* reaction Rh(EtCp)(cod)(g) + 81/4 O2(g) → Rh(s) + 15 CO2(g) + 21/2 H2O(g), cod: 1,5-cyclooctadiene: rev-vdW-DF2 (remark: this method missed its lab check, putting depositions too far uphill) electronic energy change of the reaction, ΔE -83.48 eV, Gibbs free energy of reaction at 200 °C and 1 bar partial pressure of each gas -85.79 eV, Gibbs free energy of reaction at 300 °C and 1 bar partial pressure of each gas -86.37 eV, Gibbs free energy of reaction at 400 °C and 1 bar partial pressure of each gas -86.95 eV
* reaction of gaseous MoBr₄ with 4/3 Si₃H₈(g) to give solid MoSi₂, 2 SiBr₂(g) and 16/3 H₂(g): optB88-vdW//rev-vdW-DF2 (remark: this method missed its lab check, putting depositions too far uphill) electronic energy change of the reaction, ΔE -1.01 eV, Gibbs free energy of reaction at 200 °C and 1 bar partial pressure of each gas -3.81 eV, Gibbs free energy of reaction at 300 °C and 1 bar partial pressure of each gas -4.32 eV, Gibbs free energy of reaction at 400 °C and 1 bar partial pressure of each gas -4.85 eV
* the reaction MoO2Br2(g) + 3 H2(g) → Mo(s) + 2 HBr(g) + 2 H2O(g): RPBE//rev-vdW-DF2 (remark: this method missed its lab check, putting depositions too far uphill) electronic energy change of the reaction, ΔE 0.88 eV, Gibbs free energy of reaction at 200 °C and 1 bar partial pressure of each gas 1.06 eV, Gibbs free energy of reaction at 300 °C and 1 bar partial pressure of each gas 1.03 eV, Gibbs free energy of reaction at 400 °C and 1 bar partial pressure of each gas 1.00 eV
* the reaction NiCp(NO)(g) + 4 SiH3Cl(g) → NiSi2(s) + 1/3 CpH(g) + 2 SiCl2(g) + 2/3 C2H2(g) + HCN(g) + CO(g) + 19/3 H2(g): rev-vdW-DF2 (remark: this method missed its lab check, putting depositions too far uphill) electronic energy change of the reaction, ΔE 2.96 eV, Gibbs free energy of reaction at 200 °C and 1 bar partial pressure of each gas -1.52 eV, Gibbs free energy of reaction at 300 °C and 1 bar partial pressure of each gas -2.34 eV, Gibbs free energy of reaction at 400 °C and 1 bar partial pressure of each gas -3.17 eV
* the reaction Ir(C2H4)2Cp(g) + 49/4 O2(g) → Ir(s) + 9 CO2(g) + 13/2 H2O(g): RPBE//rev-vdW-DF2 (remark: this method missed its lab check, putting depositions too far uphill) electronic energy change of the reaction, ΔE -51.36 eV, Gibbs free energy of reaction at 200 °C and 1 bar partial pressure of each gas -52.22 eV, Gibbs free energy of reaction at 300 °C and 1 bar partial pressure of each gas -52.48 eV, Gibbs free energy of reaction at 400 °C and 1 bar partial pressure of each gas -52.74 eV
* the reaction 2 IrCp(CO)2(g) + 11 AlH3(N(CH3)3)(g) → Ir2Al9(s) + 2 AlCp(g) + 11 N(CH3)3(g) + 4 CO(g) + 33/2 H2(g): RPBE//rev-vdW-DF2 (remark: this method missed its lab check, putting depositions too far uphill) electronic energy change of the reaction, ΔE -3.97 eV, Gibbs free energy of reaction at 200 °C and 1 bar partial pressure of each gas -16.84 eV, Gibbs free energy of reaction at 300 °C and 1 bar partial pressure of each gas -19.31 eV, Gibbs free energy of reaction at 400 °C and 1 bar partial pressure of each gas -21.81 eV
* reaction Ru(cymene)(tmm)(g) + 14 O2(g) → Ru(s) + 14 CO2(g) + 10 H2(g), cymene: p-cymene, tmm: trimethylenemethane: r2SCAN+rVV10//rev-vdW-DF2 (remark: this method missed its lab check, putting depositions too far uphill) electronic energy change of the reaction, ΔE -53.08 eV, Gibbs free energy of reaction at 200 °C and 1 bar partial pressure of each gas -59.39 eV, Gibbs free energy of reaction at 300 °C and 1 bar partial pressure of each gas -60.40 eV, Gibbs free energy of reaction at 400 °C and 1 bar partial pressure of each gas -61.44 eV
* the reaction Ti(CH3)Cl3(g) + 2 SiH3CH3(g) → TiSi2(s) + 3 CH4(g) + 3 HCl(g): r2SCAN+rVV10//rev-vdW-DF2 (remark: this method missed its lab check, putting depositions too far uphill) electronic energy change of the reaction, ΔE 0.60 eV, Gibbs free energy of reaction at 200 °C and 1 bar partial pressure of each gas -0.68 eV, Gibbs free energy of reaction at 300 °C and 1 bar partial pressure of each gas -0.98 eV, Gibbs free energy of reaction at 400 °C and 1 bar partial pressure of each gas -1.27 eV
* the reaction 2 Rh(acac)(CO)2(g) + 9 AlH(CH3)2(g) → Rh2Al9(s) + 2 CH3CCC(CH3)O(g) + 8 C2H2(g) + 6 CO(g) + 49/2 H2(g), acac: acetylacetonate: r2SCAN+rVV10//rev-vdW-DF2 (remark: this method missed its lab check, putting depositions too far uphill) electronic energy change of the reaction, ΔE 29.16 eV, Gibbs free energy of reaction at 200 °C and 1 bar partial pressure of each gas 8.88 eV, Gibbs free energy of reaction at 300 °C and 1 bar partial pressure of each gas 5.48 eV, Gibbs free energy of reaction at 400 °C and 1 bar partial pressure of each gas 2.06 eV
* the reaction 3/2 MoSi2(s) + MoO2Br2(g) → 1/2 Mo5Si3(s) + SiO2(s) + 1/2 SiBr4(g): r2SCAN+rVV10//rev-vdW-DF2 (remark: this method missed its lab check, putting depositions too far uphill) electronic energy change of the reaction, ΔE -4.63 eV, Gibbs free energy of reaction at 200 °C and 1 bar partial pressure of each gas -3.96 eV, Gibbs free energy of reaction at 300 °C and 1 bar partial pressure of each gas -3.84 eV, Gibbs free energy of reaction at 400 °C and 1 bar partial pressure of each gas -3.71 eV
* reaction Rh(C2H4)2Cp(g) + 2 Al(C2H5)3(g) → RhAl(s) + Al(C2H5)2Cp(g) + 5 C2H4(g) + C2H6(g) + H2(g): RPBE//rev-vdW-DF2 (remark: this method missed its lab check, putting depositions too far uphill) electronic energy change of the reaction, ΔE -0.71 eV, Gibbs free energy of reaction at 200 °C and 1 bar partial pressure of each gas -4.28 eV, Gibbs free energy of reaction at 300 °C and 1 bar partial pressure of each gas -4.94 eV, Gibbs free energy of reaction at 400 °C and 1 bar partial pressure of each gas -5.58 eV
* reaction 3 MoH2Cp2(g) + SiH4(g) → Mo3Si(s) + 6 CpH(g) + 2 H2(g): RPBE//rev-vdW-DF2 (remark: this method missed its lab check, putting depositions too far uphill) electronic energy change of the reaction, ΔE -1.60 eV, Gibbs free energy of reaction at 200 °C and 1 bar partial pressure of each gas -4.49 eV, Gibbs free energy of reaction at 300 °C and 1 bar partial pressure of each gas -5.13 eV, Gibbs free energy of reaction at 400 °C and 1 bar partial pressure of each gas -5.75 eV
* reaction 3 Ir(C2H4)2Cp(g) + 5 SiH3N(CH3)2(g) → Ir3Si5(s) + 3 CpH(g) + 17/2 C2H4(g) + 5 HCN(g) + 27/2 H2(g): rev-vdW-DF2 (remark: this method missed its lab check, putting depositions too far uphill) electronic energy change of the reaction, ΔE 7.78 eV, Gibbs free energy of reaction at 200 °C and 1 bar partial pressure of each gas -8.79 eV, Gibbs free energy of reaction at 300 °C and 1 bar partial pressure of each gas -11.72 eV, Gibbs free energy of reaction at 400 °C and 1 bar partial pressure of each gas -14.65 eV
* reaction 7 AlH3(N(CH3)3)(g) + Ti(CH3)Cl3(g) → Al3Ti(s) + AlH2(CH3)(g) + 3 AlH2Cl(g) + 7 N(CH3)3(g) + 13/2 H2(g): rev-vdW-DF2 (remark: this method missed its lab check, putting depositions too far uphill) electronic energy change of the reaction, ΔE 2.49 eV, Gibbs free energy of reaction at 200 °C and 1 bar partial pressure of each gas -3.99 eV, Gibbs free energy of reaction at 300 °C and 1 bar partial pressure of each gas -5.21 eV, Gibbs free energy of reaction at 400 °C and 1 bar partial pressure of each gas -6.44 eV
* the reaction Ir(CH2CHCH2)3(g) + Al(CH3)3(g) → IrAl(s) + 6 C2H4(g): r2SCAN+rVV10//rev-vdW-DF2 (remark: this method missed its lab check, putting depositions too far uphill) electronic energy change of the reaction, ΔE -0.35 eV, Gibbs free energy of reaction at 200 °C and 1 bar partial pressure of each gas -3.25 eV, Gibbs free energy of reaction at 300 °C and 1 bar partial pressure of each gas -3.82 eV, Gibbs free energy of reaction at 400 °C and 1 bar partial pressure of each gas -4.37 eV
* the reaction NbCl5(g) + 11/2 SiHCl3(g) + H2(g) → NbSi2(s) + 7/2 SiCl4(g) + 15/2 HCl(g): r2SCAN+rVV10//rev-vdW-DF2 (remark: this method missed its lab check, putting depositions too far uphill) electronic energy change of the reaction, ΔE 4.01 eV, Gibbs free energy of reaction at 200 °C and 1 bar partial pressure of each gas 2.10 eV, Gibbs free energy of reaction at 300 °C and 1 bar partial pressure of each gas 1.72 eV, Gibbs free energy of reaction at 400 °C and 1 bar partial pressure of each gas 1.34 eV
* the reaction 5 Ni(tmeda)Cl2(g) + 3 AlI3(g) → Ni5Al3(s) + 4 tmeda(g) + 2 C2H2(g) + 2 HCN(g) + 9/2 I2(g) + 10 HCl(g), tmeda: tetramethylethylenediamine: RPBE//rev-vdW-DF2 (remark: this method missed its lab check, putting depositions too far uphill) electronic energy change of the reaction, ΔE 13.92 eV, Gibbs free energy of reaction at 200 °C and 1 bar partial pressure of each gas 1.43 eV, Gibbs free energy of reaction at 300 °C and 1 bar partial pressure of each gas -0.78 eV, Gibbs free energy of reaction at 400 °C and 1 bar partial pressure of each gas -2.99 eV
* the reaction 7/12 WSi2(s) + SiH3N(CH3)2(g) → 1/4 Si3N4(s) + 17/12 SiC(s) + 7/12 WC(s) + 9/2 H2(g): rev-vdW-DF2 (remark: not checked against measurements) electronic energy change of the reaction, ΔE -1.58 eV, Gibbs free energy of reaction at 200 °C and 1 bar partial pressure of each gas -3.85 eV, Gibbs free energy of reaction at 300 °C and 1 bar partial pressure of each gas -4.18 eV, Gibbs free energy of reaction at 400 °C and 1 bar partial pressure of each gas -4.51 eV
* reaction Co(acac)3(g) + 2 SiH2Cl2(g) → CoSi2(s) + 2 CH3CCH(g) + 3 CH2CO(g) + 3 CO(g) + 7/2 H2(g) + 4 HCl(g), acac: acetylacetonate: rev-vdW-DF2 (remark: this method missed its lab check, putting depositions too far uphill) electronic energy change of the reaction, ΔE 14.93 eV, Gibbs free energy of reaction at 200 °C and 1 bar partial pressure of each gas 4.38 eV, Gibbs free energy of reaction at 300 °C and 1 bar partial pressure of each gas 2.50 eV, Gibbs free energy of reaction at 400 °C and 1 bar partial pressure of each gas 0.62 eV
* the reaction 26 NiSi(s) + Ni(dmap)2(g) → 27/2 Ni2Si(s) + 1/2 Si3N4(s) + SiO2(s) + 10 SiC(s) + 12 H2(g), dmap: 1-dimethylamino-2-propoxide: RPBE//rev-vdW-DF2 (remark: this method missed its lab check, putting depositions too far uphill) electronic energy change of the reaction, ΔE -4.51 eV, Gibbs free energy of reaction at 200 °C and 1 bar partial pressure of each gas -13.05 eV, Gibbs free energy of reaction at 300 °C and 1 bar partial pressure of each gas -14.31 eV, Gibbs free energy of reaction at 400 °C and 1 bar partial pressure of each gas -15.55 eV
* the reaction W(CH3)6(g) + 8/3 Si3H8(g) → WSi2(s) + 6 SiH3CH3(g) + 5/3 H2(g): rev-vdW-DF2 (remark: this method missed its lab check, putting depositions too far uphill) electronic energy change of the reaction, ΔE -7.55 eV, Gibbs free energy of reaction at 200 °C and 1 bar partial pressure of each gas -9.69 eV, Gibbs free energy of reaction at 300 °C and 1 bar partial pressure of each gas -10.11 eV, Gibbs free energy of reaction at 400 °C and 1 bar partial pressure of each gas -10.53 eV
* reaction 2 WOF4(g) + 3 SiCl4(g) + 6 H2(g) → W(s) + WO2F2(g) + 3 SiF2(g) + 12 HCl(g): r2SCAN+rVV10//rev-vdW-DF2 (remark: this method missed its lab check, putting depositions too far uphill) electronic energy change of the reaction, ΔE 11.02 eV, Gibbs free energy of reaction at 200 °C and 1 bar partial pressure of each gas 6.69 eV, Gibbs free energy of reaction at 300 °C and 1 bar partial pressure of each gas 5.81 eV, Gibbs free energy of reaction at 400 °C and 1 bar partial pressure of each gas 4.95 eV
* the reaction 23/2 NiAl(s) + Ni(iPr-dad)2(g) → 5/2 Ni5Al3(s) + 4 AlN(s) + 8 C(s) + 8 CH4(g), iPr-dad: 1,4-diisopropyl-1,4-diazabutadiene: rev-vdW-DF2 (remark: this method missed its lab check, putting depositions too far uphill) electronic energy change of the reaction, ΔE -13.18 eV, Gibbs free energy of reaction at 200 °C and 1 bar partial pressure of each gas -17.74 eV, Gibbs free energy of reaction at 300 °C and 1 bar partial pressure of each gas -18.55 eV, Gibbs free energy of reaction at 400 °C and 1 bar partial pressure of each gas -19.34 eV
* reaction 5/2 RuSi(s) + [RuF5]2(g) → 9/2 Ru(s) + 5/2 SiF4(g): RPBE//rev-vdW-DF2 (remark: this method missed its lab check, putting depositions too far uphill) electronic energy change of the reaction, ΔE -15.63 eV, Gibbs free energy of reaction at 200 °C and 1 bar partial pressure of each gas -16.57 eV, Gibbs free energy of reaction at 300 °C and 1 bar partial pressure of each gas -16.76 eV, Gibbs free energy of reaction at 400 °C and 1 bar partial pressure of each gas -16.94 eV